AlF3, recoiling F atom, α-AlF3 structure, bonded to 2 Al, 176-atom cell at 0 K, kicked about 3° off the line of one of its bonds, towards that neighbour, 3° from pointing at a bonded neighbour, 124° from the c axis, on a line that passes 0.1 Å from the Al atom 1.8 Å ahead by r²SCAN molecular dynamics (remark: the pseudopotentials are a few % off in the closest collision) -> peak kinetic energy of the most energetic secondary recoil for a primary recoil of 51.4 eV 37.7 eV, peak kinetic energy of the most energetic secondary recoil for a primary recoil of 56.3 eV 41.5 eV
gas-phase proton-transfer reaction In(CH3O)(CH3)2 + CH3OH → In(CH3O)2(CH3) + CH4 by ωB97X-D3(BJ) -> length of the new indium–oxygen bond in the first reaction product 1.98 Å, first-product Mayer bond order for the newly created In–O bond 0.91, q_In (Hirshfeld, product 1) 0.74 e, length of the newly formed H–C bond in the second product 1.10 Å, Mayer bond index for the H-C bond formed in the second product 1.00
bare Ge(100) slab with p(2×2) dimer buckling, C atom (in C2H5; bonded to 3 H and C) of reacted AlEt3 (split into C4H10Al (on Ge) and C2H5 (on Ge)), coverage 0.78 per nm² by PBEsol ΔSCF on r²SCAN+rVV10 geometries (remark: not checked against measurements; other products may be lower) -> E_B(C 1s) − E_B(C 1s of C bonded to 3 H and C in gaseous AlEt3) -1.15 eV
adsorbate-free Rh (111) facet, C atom (bonded to 3 H and Si; one of 2 alike) of intact adsorbed SiMe2Cl2, coverage 1.01 per nm² by r²SCAN on r²SCAN+rVV10 geometries (remark: at best metastable, as a reacted form is lower) -> C Bader charge (ground state) -0.79 e, range (max − min) of C 1s shifts over like atoms in the initial-state approximation 0.23 eV
AlI3/Al-terminated θ-CuAl2(001) with 2.2 dmap nm⁻² preadsorbed, 1.83 nm² cell, dmap: 1-dimethylamino-2-propoxide by rev-vdW-DF2 (remark: this method missed its lab check on clean surfaces; the surface itself rearranges; an adsorbed state may be short-lived; the clean surface's cell may differ in width) -> weakening of adsorption relative to the clean surface (positive if weaker) 0.12 eV
bare (110)-oriented Mo, band of the antisymmetric W-F stretch of F bonded to Mo and W (2 modes per cell) at the reacting site before the step WF5* → WF4* + F* (earlier: WF6 dissociates at its bond to F), 1.1 nm² cell by PBEsol (remark: not checked against measurements) -> out-of-plane IR intensity per cell 0.2 km/mol
SiH4 adsorbate on Ni/Si-terminated NiSi(111) with a preadsorbed dmap density of 1.9 nm⁻², 1.54 nm² cell, dmap: 1-dimethylamino-2-propoxide by rev-vdW-DF2 (remark: this method missed its lab check on clean surfaces; an adsorbed state may be short-lived; the layer has a lower arrangement that the search missed; the clean surface's cell may differ in width; it binds differently on the clean surface) -> weakening of adsorption relative to the clean surface (positive if weaker) -0.14 eV
V_Si plus added H close to the interface between HfSiO4 and Si(001), 3.1 Å into the Si from interface 1, the upper (001) face of Si against HfSiO4 by HISS (remark: one site in one model; includes a wider rearrangement of the stack; the defect moves or rebonds away from this site; not checked against measurements) -> dissociation energy for release of a free H atom, defect charge q = 0 in both initial and final states 1.88 eV, dissociation energy for release of a free H atom, defect charge q = -1 in both initial and final states 2.53 eV, H binding energy with respect to the isolated atom, Fermi energy at the centre of the Si band gap (positive if binding is favourable) 1.88 eV, BE relative to gas-phase atomic H (E_C − E_F = 0 in Si, positive = favorable binding) 2.24 eV
Nb(110) (clean surface), ordered monolayer of the carboxylic acid C19H38O2 (R-COOH → RCOO* + ½ H2, R = octadecyl), 5.21 molecules per nm², 2 per cell by BEEF-vdW on rev-vdW-DF2 geometries (remark: this kind of calculation missed its lab check; such changes were mostly too negative; a carboxylate has bent over, and binds through its carbon too) -> work function difference (coated minus uncoated) -0.98 eV
amorphous ternary oxide containing gallium and zinc in a mole ratio of 1 to 2, O atom (bonded to 1 Ga and 3 Zn at 1.86 to 2.16 Å) (the higher in coupling of 2 such), defect-free, quenched sample 4 by LAK on r²SCAN geometries (remark: such values missed their lab check; a learned potential made the glass) -> C_Q(¹⁷O) 3.04 MHz
AlN (aluminum nitride), Mn_Al defect, charge +1, spin 3/2, about Cs symmetry by r²SCAN on HSE06 geometries -> N↑ − N↓ summed over all Al atoms 0.10 electrons, N↑ − N↓ summed over all Mn atoms 2.84 electrons, N↑ − N↓ summed over all N atoms 0.05 electrons
4H-silicon carbide (P6_3mc), Mg_Si–C_i pair, on the quasi-cubic site of Si, net spin 0 μB at charge +2 and 1 μB at charge +1, in a metastable form at charge +2 by DD-r²SCAN + one-dimensional multiphonon theory with HSE06 coupling (remark: it has rearranged away from the named sites; the same atoms are lower as another defect; such values missed their lab check badly, and real capture can be far faster) -> hole trapping cross-section at 300 K, direct multiphonon mechanism, trap charge +1 before capture 2.6e-17 cm²